DFT results

SiOCH model surface of methylated a-SiO2 (2.8 Si-CH3/nm², 1.4 OH/nm²), reaction O-H* + Ru(EtCp)(NC4H4) → O-Ru(NC4H4)* + EtCpH (Ru(EtCp)(NC4H4) = (ethylcyclopentadienyl)(pyrrolyl)ruthenium), surface cell area 1.45 nm², p = 10 Pa by transition-state theory on rev-vdW-DF2//r2SCAN+rVV10 (remark: this method missed its lab check on sticking probabilities; a lower path may exist; one patch of a glass that a learned potential made; the product can fall back, so it assumes a further step that takes 1 s; the slab may have a lower form; with estimated vibrations) => log10 of the net turnover frequency in s⁻¹ at 150 °C, neglecting competing reactions -20.2, log10 of the net turnover frequency in s⁻¹ at 250 °C, neglecting competing reactions -18.5, log10 of the net turnover frequency in s⁻¹ at 350 °C, neglecting competing reactions -15.3, log10 of the net turnover frequency in s⁻¹ at 450 °C, neglecting competing reactions -12.9
bare Mo(110) slab, reaction [C6H5N]H* + Hf(NMe2)4 → [C6H5N]Hf(NMe2)3* + HNMe2 (Hf(NMe2)4 = tetrakis(dimethylamido)hafnium) at a full inhibitor layer of aniline (bound by aniline → C6H6N* + ½ H2; 2.6 per nm²), surface cell area 1.54 nm², p = 10 Pa by transition-state theory on rev-vdW-DF2//r2SCAN+rVV10 (remark: not checked against measurements; with estimated vibrations) => log10 of the net turnover frequency in s⁻¹ at 150 °C, neglecting competing reactions -14.4, log10 of the net turnover frequency in s⁻¹ at 250 °C, neglecting competing reactions -12.8, log10 of the net turnover frequency in s⁻¹ at 350 °C, neglecting competing reactions -11.7
bare Cu(111) slab, reaction [C2F3O2]* + HfCl4 → Cl* + [C2F3O2]HfCl3* at a full inhibitor layer of CF3COOH (bound by CF3COOH → C2O2F3* + ½ H2; 6.1 per nm²), surface cell area 1.48 nm², p = 10 Pa by transition-state theory on rev-vdW-DF2//r2SCAN+rVV10 (remark: not checked against measurements; a chelated product may be lower; from a constrained structure, not a true saddle; the top may be a constrained point on the way into the layer; with estimated vibrations) => log10 of the net turnover frequency in s⁻¹ at 150 °C, neglecting competing reactions -19.6, log10 of the net turnover frequency in s⁻¹ at 250 °C, neglecting competing reactions -15.8, log10 of the net turnover frequency in s⁻¹ at 350 °C, neglecting competing reactions -13.2
a-HfO2 (6.7 OH/nm²) after dissociative adsorption of MoCl5 into MoCl4* and Cl*, reaction MoCl4* + H2 → MoHCl3* + HCl, surface cell area 1.19 nm², p = 10 Pa by transition-state theory on rev-vdW-DF2//r2SCAN+rVV10 (remark: not checked against measurements; one patch of a glass that a learned potential made) => log10 of the net turnover frequency in s⁻¹ at 150 °C, neglecting competing reactions -10.7, log10 of the net turnover frequency in s⁻¹ at 250 °C, neglecting competing reactions -8.1, log10 of the net turnover frequency in s⁻¹ at 350 °C, neglecting competing reactions -6.3, log10 of the net turnover frequency in s⁻¹ at 450 °C, neglecting competing reactions -5.1